Computed values

## barium nitride hydride (R-3m), Ho(Ba)
r2SCAN with HSE06 band edges results
remark: further charges may be stable; 4f levels left out
(+/0) thermodynamic transition level above the valence band edge: 1.98 eV

## dibarium silicide (Pnma), Si(i)
HSE06 hybrid DFT results
remark: further charges may be stable
(2+/+) thermodynamic transition level above the valence band edge: 0.06 eV
(2+/+) thermodynamic transition level below the conduction band edge: 0.24 eV

## CaMg3SiN4 (I4_1/a), Mn(Mg), site 16f at 0.02 0.09 0.06
r2SCAN with HSE06 band edges results
(2+/+) thermodynamic transition level above the valence band edge: 1.08 eV
(2+/+) thermodynamic transition level below the conduction band edge: 2.62 eV
(+/0) thermodynamic transition level above the valence band edge: 1.56 eV
(+/0) thermodynamic transition level below the conduction band edge: 2.14 eV

## zinc-blende boron arsenide, H(i)
HSE06 hybrid DFT results
(+/0) thermodynamic transition level above the valence band edge: 0.68 eV
(+/0) thermodynamic transition level below the conduction band edge: 1.15 eV
(0/-) thermodynamic transition level above the valence band edge: 1.03 eV
(0/-) thermodynamic transition level below the conduction band edge: 0.80 eV

## BABF (P-62c), Va(Al)
r2SCAN with HSE06 band edges results
(3+/2+) thermodynamic transition level above the valence band edge: 0.35 eV
(3+/2+) thermodynamic transition level below the conduction band edge: 7.95 eV

## copper cadmium germanium selenide (Pmn2_1), Sb(Ge)
HSE06 hybrid DFT results
(+/0) thermodynamic transition level above the valence band edge: 0.66 eV
(+/0) thermodynamic transition level below the conduction band edge: 0.28 eV

## TlDySe2 (R-3m), H(i)
HSE06 hybrid DFT results
remark: 4f levels left out
(+/-) thermodynamic transition level above the valence band edge: 0.34 eV
(+/-) thermodynamic transition level below the conduction band edge: 1.36 eV

## Cu4SiP8 (I41/a), S on P's site, site 16f at 0.09 0.14 0.37
HSE06 hybrid DFT results
(+/0) thermodynamic transition level above the valence band edge: 1.30 eV
(+/0) thermodynamic transition level below the conduction band edge: 0.62 eV
(0/-) thermodynamic transition level above the valence band edge: 1.37 eV
(0/-) thermodynamic transition level below the conduction band edge: 0.55 eV

## tungsten(VI) oxide (P2_1/c), F(O), site 4e at 0.04 0.54 0.28
r2SCAN with HSE06 band edges results
remark: further charges may be stable
(+/0) thermodynamic transition level above the valence band edge: 3.07 eV

## TiAs2O7 (C2/c), Mo on As's site
r2SCAN with HSE06 band edges results
remark: further charges may be stable
(0/2-) thermodynamic transition level above the valence band edge: 3.80 eV
(0/2-) thermodynamic transition level below the conduction band edge: 0.78 eV
(2-/3-) thermodynamic transition level below the conduction band edge: 0.36 eV

## Y5ScN6 (C2/m), Co(Sc)
HSE06 hybrid DFT results
(0/-) thermodynamic transition level above the valence band edge: 0.13 eV
(0/-) thermodynamic transition level below the conduction band edge: 0.93 eV

## Cu3SbSe3 (Pnma), Se(i)
r2SCAN with HSE06 band edges results
(0/-) thermodynamic transition level above the valence band edge: 0.92 eV
(0/-) thermodynamic transition level below the conduction band edge: 0.39 eV
(-/2-) thermodynamic transition level above the valence band edge: 1.15 eV
(-/2-) thermodynamic transition level below the conduction band edge: 0.17 eV

## ilmenite-type MgSnO3 (R-3), Gd on Mg's site
r2SCAN with HSE06 band edges results
remark: further charges may be stable; 4f levels left out
(+/0) thermodynamic transition level above the valence band edge: 4.47 eV
(+/0) thermodynamic transition level below the conduction band edge: 0.04 eV

## Ag2BeSnSe4 (I-4), Sn(Ag), site 2a at 0 0 0
HSE06 hybrid DFT results
(2+/+) thermodynamic transition level above the valence band edge: 0.04 eV
(2+/+) thermodynamic transition level below the conduction band edge: 1.39 eV
(+/0) thermodynamic transition level above the valence band edge: 1.42 eV
(+/0) thermodynamic transition level below the conduction band edge: 0.02 eV

## collinsite (Ca2Mg(PO4)2·2H2O), vanadium substituting for magnesium
r2SCAN with HSE06 band edges results
(3+/2+) thermodynamic transition level above the valence band edge: 0.64 eV
(3+/2+) thermodynamic transition level below the conduction band edge: 6.83 eV
(2+/+) thermodynamic transition level above the valence band edge: 1.77 eV
(2+/+) thermodynamic transition level below the conduction band edge: 5.70 eV
(+/0) thermodynamic transition level above the valence band edge: 3.59 eV
(+/0) thermodynamic transition level below the conduction band edge: 3.89 eV

## MgAgAs-type hafnium nickel tin, N(Sn)
HSE06 hybrid DFT results
(+/0) thermodynamic transition level above the valence band edge: 0.04 eV
(+/0) thermodynamic transition level below the conduction band edge: 0.42 eV
(0/-) thermodynamic transition level above the valence band edge: 0.17 eV
(0/-) thermodynamic transition level below the conduction band edge: 0.29 eV

## rhombohedral perovskite LAO, (F(O) + Va(Al)) complex
PBE0 results
remark: the host may rearrange around F_O–v_Al(+1); a level of F_O–v_Al may be missing
(+/2-) thermodynamic transition level above the valence band edge: 1.43 eV

## BaV8O21 (P-1), La(Ba)
r2SCAN with HSE06 band edges results
remark: further charges may be stable
(+/0) thermodynamic transition level above the valence band edge: 2.37 eV
(+/0) thermodynamic transition level below the conduction band edge: 0.05 eV

## stannite copper cadmium tin sulfide, Cu(Cd)
DD-RSH-CAM results
(0/-) thermodynamic transition level above the valence band edge: 1.05 eV
(0/-) thermodynamic transition level below the conduction band edge: 0.64 eV

## Cu2CdGeSe3S (Cm), H(i)
HSE06 hybrid DFT results
remark: further charges may be stable
(+/-) thermodynamic transition level above the valence band edge: 0.96 eV
(+/-) thermodynamic transition level below the conduction band edge: 0.05 eV

## Al2Ge2O7 (C2/c), Mg(Al)
r2SCAN with HSE06 band edges results
(3+/2+) thermodynamic transition level above the valence band edge: 0.41 eV

## chalcopyrite CuBSe2 (I-42d), Co on Cu's site
HSE06 hybrid DFT results
(+/0) thermodynamic transition level above the valence band edge: 0.54 eV
(+/0) thermodynamic transition level below the conduction band edge: 1.86 eV

## 4H-silicon carbide, (Al(Si) + B(C)) complex
HSE06 hybrid DFT results
(4+/0) thermodynamic transition level above the valence band edge: 0.08 eV
(4+/0) thermodynamic transition level below the conduction band edge: 3.06 eV
(0/-) thermodynamic transition level above the valence band edge: 0.94 eV
(0/-) thermodynamic transition level below the conduction band edge: 2.20 eV
(-/2-) thermodynamic transition level above the valence band edge: 1.90 eV
(-/2-) thermodynamic transition level below the conduction band edge: 1.24 eV

## tetragonal BaTiO3 (P4mm), Nb on Ti's site
r2SCAN with HSE06 band edges results
remark: further charges may be stable; By its imaginary polar vibration the perfect crystal would distort at 0 K, and these numbers are for the undistorted form
(+/0) thermodynamic transition level above the valence band edge: 3.31 eV